## La2PdCu2 in No. 12
r2SCAN meta-GGA results
elastic tensor component C11: 80.6 GPa
elastic tensor component C12: 55.2 GPa
elastic tensor component C13: 49.2 GPa
elastic tensor component C22: 88.1 GPa
elastic tensor component C23: 54.0 GPa
elastic tensor component C33: 79.3 GPa

## TiTaGaC in P-6m2
r2SCAN meta-GGA results
lightness (L*): 74
a* value: 4
b* (CIELAB color): -3
chroma C*: 4